DFT results

formula	space group	case	method	remark	result
RuAsSe	P2₁, monoclinic	-	r²SCAN-L	-	reciprocal of the direction-averaged inverse hole effective mass 0.946 m0
CsKVF₂Br₄	I4̄m2, tetragonal	cell parameters taken from CsRbVF₂Br₄	r2SCAN	-	reciprocal of the direction-averaged inverse hole effective mass 4.147 m0; highest spin moment of any atom 0.984 μ_B
Zr₂Co₂Li	Immm, orthorhombic	uniaxial strain ε = -3% along [010]	r2SCAN	doubtful: the average over energy may be far from the value at the Fermi level itself, and can even change the other way	near-Fermi-level density of states (DOS, window half-width ≈ 0.2 eV) 0.803 states/eV per atom
Mg₅ZnSSe₅	R3, rhombohedral	-	PBEsol	-	reciprocal of the direction-averaged inverse hole effective mass 0.560 m0
C₁₃H₁₂N₂O₂	P1̄, triclinic	ε_biax = +2.4% in the (001) plane, all other strains zero	r²SCAN+D3(BJ)	-	average electron effective mass 9.17 m0
C₃H₁₂AlN	R3m, rhombohedral	under biaxial strain of +2.4% in the (112̄0) plane	PET-OMat-S+D3(BJ) (machine-learned potential)	-	atomic volume 10 Å³/atom
K₂MgI₄	Cmmm, orthorhombic	-	HSE06	-	atomic volume 47 Å³/atom
ZrGaSn₂	I4/mmm, tetragonal	-	r2SCAN	-	theoretical density 7.660 g cm⁻³; mean nearest-neighbour distance 3.030 Å; unit-cell parameter a 4.286 Å; unit cell dimension c 9.404 Å; mean distance between the tin site and the 12 closest atoms 3.131 Å
AgNaIn₂Te₄	I4̄2m, tetragonal	cell parameters taken from AgCuIn₂Te₄	M06-HF	-	calculated VBM–CBM gap 6.0 eV
Cr2RhPt	Cmmm	on the lattice of V2RhPt	PBEsol+SOC	-	total magnetic moment per atom 0.3 Bohr magnetons per atom
Ta₅Ru	C2/m, monoclinic	-	PBEsol	-	formation energy from the elements -0.2 eV atom⁻¹
β-oxygen (O)	-	under biaxial strain of -2% in the (0001) plane	TM	-	calculated VBM–CBM gap 1.7 eV
Ru₃Pt	Imm2, orthorhombic	-	HSE03	-	atomic volume 14 Å³/atom
Pt₃PdTe₈	R3̄m, rhombohedral	-	r²SCAN+D3(BJ)	-	theoretical density 8.882 g cm⁻³; mean nearest-neighbour distance 2.684 Å; unit-cell parameter a 7.927 Å; unit cell dimension c 17.65 Å; mean distance between the tellurium site and the 3 closest atoms 2.687 Å
CrIr₂	Cm, monoclinic	-	MACE-MPA-0 (machine-learned potential)	-	lowest zone-center optical phonon frequency (negative if imaginary) 90.52 cm^-1
PdNiSn₄	P4/mmm, tetragonal	uniaxial strain ε = +0.75% along [001]	SevenNet-l3i5 (machine-learned potential)	-	strain-induced change in total energy 0.245 meV/atom; longitudinal stress in uniaxial tension (+) or compression (−) 0.471 GPa
SbTeSe₄	C2/m, monoclinic	chemically ordered, R3̄m	OFR2	-	near-Fermi-level density of states (DOS, window half-width ≈ 0.4 eV) 0.330 states/eV per atom
Rb₃K₃Cd₆AsP₅	P31m, trigonal	-	HSE06	-	unit-cell parameter a 7.684 Å; unit cell dimension c 10.45 Å; theoretical density 3.971 g cm⁻³; mean nearest-neighbour distance 2.912 Å
Co₃Pd₂Pt₃	P3m1, trigonal	-	TM	-	calculated VBM–CBM gap 0.0 eV
Cr₇Sn	I4/mmm, tetragonal	-	PBEsol	doubtful	speed of sound (shear waves, polycrystal) 3.695 km/s; Debye characteristic temperature from elastic data 526.7 K
C2H6Hg	P21/c	at 1 GPa	PET-OMat-S+D3(BJ) (machine-learned potential)	-	atomic volume 10 Å³/atom
LiGeBiSe₃	P3m1, trigonal	ordering with P3m1 symmetry, 33% of pairs unlike	r2SCAN	-	calculated VBM–CBM gap 1.2 eV
Ta3VCo2	Fmm2	+0.5% uniaxial strain along [001]	HSE06	-	atomic volume 15 Å³/atom
Y₂Zr₂O₇	C2/m, monoclinic	-	PBEsol	doubtful	reciprocal of the direction-averaged inverse hole effective mass 1.772 m0